Calculations on cubic BaZrO3 in Pm-3m with HSE06 yield a density of 6.229 g/cm³, a mean distance to the nearest neighbour of 2.270 Å and a mean distance from Ba to its 5 nearest neighbours of 2.965 Å. When it is measured, the density is 6.26 g/cm³ (cubic, theoretical (X-ray) density).

Calculations on Sc4BiSe3 in I4/mmm, #139 with r²SCAN yield a density of 5.830 g/cm³, a mean distance to the nearest neighbour of 2.752 Å, a lattice constant a of 5.636 Å, a lattice constant c of 11.22 Å and a mean distance from Se to its 6 nearest neighbours of 2.799 Å.

With r²SCAN, we obtain for Ir3RhSn2 in Pmn2_1, #31 a density of 15.93 g/cm³, a mean distance to the nearest neighbour of 2.686 Å, a lattice constant a of 4.138 Å, a lattice constant b of 5.635 Å, a lattice constant c of 8.200 Å and a mean distance from Rh to its 13 nearest neighbours of 2.886 Å.

With r²SCAN, we obtain for Zr3Rh2PdAl2In in Amm2, #38 a density of 7.776 g/cm³, a mean distance to the nearest neighbour of 2.665 Å, a lattice constant a of 3.436 Å, a lattice constant b of 12.62 Å, a lattice constant c of 7.433 Å and a mean distance from Al to its 4 nearest neighbours of 2.623 Å.

Calculations on Ag4Zn2TiGeSe8 in C2 with HSE06 yield a density of 5.410 g/cm³, a mean distance to the nearest neighbour of 2.463 Å, a lattice constant a of 8.498 Å, a lattice constant b of 11.17 Å, a lattice constant c of 8.502 Å and a β of the conventional cell of 90.04 °.

With r2SCAN+D3(BJ), we obtain for CaHfBr6 in Pmma, #51 a density of 5.329 g/cm³, a mean distance to the nearest neighbour of 2.807 Å, a lattice constant a of 8.954 Å, a lattice constant b of 3.785 Å, a lattice constant c of 12.84 Å and a mean distance from Hf to its 8 nearest neighbours of 2.802 Å.

Calculations on W2Ru2Cu3Ni in Fmmm, #69 with r²SCAN yield a density of 13.08 g/cm³, a mean distance to the nearest neighbour of 2.557 Å, a lattice constant a of 7.124 Å, a lattice constant b of 7.338 Å, a lattice constant c of 7.960 Å and a mean distance from Ni to its 12 nearest neighbours of 2.645 Å.

Calculations on Ta4Mo2C5 in C2, #5 with r²SCAN yield a density of 12.50 g/cm³, a mean distance to the nearest neighbour of 2.125 Å, a lattice constant a of 5.399 Å, a lattice constant b of 9.492 Å, a lattice constant c of 5.379 Å and a β of the conventional cell of 109.9 °.

Calculations on LiAgLu2Te4 in P2/m with HSE06 yield a density of 7.223 g/cm³, a mean distance to the nearest neighbour of 3.029 Å, a mean distance from Li to its 6 nearest neighbours of 3.027 Å and a mean distance from Ag to its 6 nearest neighbours of 3.047 Å.

With HSE06, we obtain for ordered Cd0.4Hg0.4Zn0.2Se0.4S0.6 in Cm, #8 a density of 6.083 g/cm³, a mean distance to the nearest neighbour of 2.503 Å, a lattice constant a of 13.86 Å, a lattice constant b of 4.164 Å, a lattice constant c of 10.27 Å and a β of the conventional cell of 119.4 °.

With r²SCAN, we obtain for La8Ga6AlTl in Fmm2, #42 a density of 6.311 g/cm³, a mean distance to the nearest neighbour of 2.959 Å, a lattice constant a of 8.624 Å, a lattice constant b of 9.319 Å, a lattice constant c of 23.06 Å and a mean distance from Al to its 2 nearest neighbours of 2.617 Å.

Calculations on La3MnInS7 in P6_3, #173 with HSE06 (remark: not the ground state) yield a density of 4.685 g/cm³, a mean distance to the nearest neighbour of 2.588 Å, a lattice constant a of 10.21 Å, a lattice constant c of 6.369 Å and a mean distance from In to its 4 nearest neighbours of 2.447 Å.

With r²SCAN, we obtain for Hf2ZrN in C2/m, #12 a density of 10.91 g/cm³, a mean distance to the nearest neighbour of 2.232 Å and a mean distance from Zr to its 2 nearest neighbours of 2.310 Å.

Calculations on W3TaMo2Al2 in Pmm2 with r²SCAN yield a density of 13.04 g/cm³, a mean distance to the nearest neighbour of 2.565 Å, a lattice constant a of 4.954 Å, a lattice constant b of 5.017 Å, a lattice constant c of 5.013 Å and a mean distance from Mo to its 14 nearest neighbours of 2.905 Å.

With r2SCAN+rVV10, we obtain for ordered PbSnTe1.25Se0.75 in Cm, #8 a density of 7.237 g/cm³, a mean distance to the nearest neighbour of 2.876 Å, a lattice constant a of 13.00 Å, a lattice constant b of 8.976 Å, a lattice constant c of 9.042 Å and a β of the conventional cell of 108.7 °.

With HSE06, we obtain for Ir4P3N5 in P1, #1 a density of 11.54 g/cm³, a mean distance to the nearest neighbour of 1.778 Å, a lattice constant a of 5.132 Å, a lattice constant b of 5.246 Å, a lattice constant c of 5.259 Å and a mean distance from N to its nearest neighbour of 1.577 Å.